Compound	Symmetry	System	Theory	E_f [eV]
monoclinic Ti5Nb3C4	Cm, No. 8	neutral niobium vacancy (V_Nb) (site 2 of 2), 24-atom simulation cell, with respect to the elemental phases	DFT-PBEsol	4.18
hexagonal Zr4InSiC2	P-6m2, No. 187	neutral indium vacancy (V_In), 32-atom simulation cell, with respect to the elemental phases	PET-OMat-S (machine-learned potential)	2.19
orthorhombic Hf2TaGe6	C222, No. 21	neutral hafnium vacancy (V_Hf), 36-atom simulation cell, with respect to the elemental phases	MACE-MPA-0 (machine-learned potential)	2.78
SrAu6Ga2	C2/m	neutral Au vacancy (9-fold site), 36-atom cell, from the pure elements	PET-OMat-S (machine-learned potential)	0.62